Calculated properties

r²SCAN predicts that Zr₉S₂ (zirconium sulfide) [#141] has an absorption cross section per unit volume of a small sphere in water from 400 to 700 nm of 14 μm²/μm³ and an absorption cross section per unit volume of a small sphere in water from 700 to 1350 nm of 4.3 μm²/μm³.
r²SCAN gives CaRh₅P₂ (calcium rhodium phosphide) [#71] an absorption cross section per unit volume of a small sphere in water from 400 to 700 nm of 16 μm²/μm³ and an absorption cross section per unit volume of a small sphere in water from 700 to 1350 nm of 4.5 μm²/μm³.
r2SCAN+rVV10 gives SrCaAs₂ (strontium calcium arsenide) [#189] an absorption cross section per unit volume of a small sphere in water from 400 to 700 nm of 5.6 μm²/μm³ and an absorption cross section per unit volume of a small sphere in water from 700 to 1350 nm of 0.22 μm²/μm³.
r²SCAN predicts that NiPdGe2 [Pmc21] has an absorption cross section per unit volume of a small sphere in water from 400 to 700 nm of 14 μm²/μm³ and an absorption cross section per unit volume of a small sphere in water from 700 to 1350 nm of 5.4 μm²/μm³.
r2SCAN+rVV10 gives Ta₂PtS₅ (tantalum platinum sulfide) [#63] an absorption cross section per unit volume of a small sphere in water from 400 to 700 nm of 8.2 μm²/μm³ and an absorption cross section per unit volume of a small sphere in water from 700 to 1350 nm of 3.3 μm²/μm³.
r²SCAN gives the Hf-Ag-In compound Hf₂Ag₃In₂ [#12] an absorption cross section per unit volume of a small sphere in water from 400 to 700 nm of 14 μm²/μm³ and an absorption cross section per unit volume of a small sphere in water from 700 to 1350 nm of 4.9 μm²/μm³.
r²SCAN gives the La-Mg-Ag compound La₃Mg₂Ag₄ [#12] an absorption cross section per unit volume of a small sphere in water from 400 to 700 nm of 31 μm²/μm³ and an absorption cross section per unit volume of a small sphere in water from 700 to 1350 nm of 4.4 μm²/μm³.
r2SCAN+rVV10 gives the Sr-Rh-Cu-Zn compound Sr₄Rh₂CuZn [#187] an absorption cross section per unit volume of a small sphere in water from 400 to 700 nm of 27 μm²/μm³ and an absorption cross section per unit volume of a small sphere in water from 700 to 1350 nm of 11 μm²/μm³.
r²SCAN predicts that Sr2Pd4PtSn3 [P-4m2] has an absorption cross section per unit volume of a small sphere in water from 400 to 700 nm of 31 μm²/μm³ and an absorption cross section per unit volume of a small sphere in water from 700 to 1350 nm of 6.0 μm²/μm³.
r²SCAN predicts that the Sr-Ir-Al compound SrIr₂Al₉ [#191] has an absorption cross section per unit volume of a small sphere in water from 400 to 700 nm of 8.6 μm²/μm³ and an absorption cross section per unit volume of a small sphere in water from 700 to 1350 nm of 3.5 μm²/μm³.
r²SCAN predicts that the Au-Zn-Sn compound Au₅ZnSn [#123] has an absorption cross section per unit volume of a small sphere in water from 400 to 700 nm of 20 μm²/μm³ and an absorption cross section per unit volume of a small sphere in water from 700 to 1350 nm of 2.4 μm²/μm³.
r²SCAN gives PdPtAuB (palladium platinum gold boride) [#160] an absorption cross section per unit volume of a small sphere in water from 400 to 700 nm of 19 μm²/μm³ and an absorption cross section per unit volume of a small sphere in water from 700 to 1350 nm of 4.2 μm²/μm³.
r²SCAN predicts that Au₂GeP₂ [#12] has an absorption cross section per unit volume of a small sphere in water from 400 to 700 nm of 11 μm²/μm³ and an absorption cross section per unit volume of a small sphere in water from 700 to 1350 nm of 5.4 μm²/μm³.
r²SCAN gives Mg₈Ga₂Ge (magnesium gallium germanide) [#12] an absorption cross section per unit volume of a small sphere in water from 400 to 700 nm of 8.8 μm²/μm³ and an absorption cross section per unit volume of a small sphere in water from 700 to 1350 nm of 3.2 μm²/μm³.
r²SCAN gives the Sc-Cu-Zn compound ScCuZn₃ [#11] an absorption cross section per unit volume of a small sphere in water from 400 to 700 nm of 16 μm²/μm³ and an absorption cross section per unit volume of a small sphere in water from 700 to 1350 nm of 4.6 μm²/μm³.
r²SCAN gives the Ca-Ag-Al compound Ca₂Ag₂Al₃ [#12] an absorption cross section per unit volume of a small sphere in water from 400 to 700 nm of 19 μm²/μm³ and an absorption cross section per unit volume of a small sphere in water from 700 to 1350 nm of 5.6 μm²/μm³.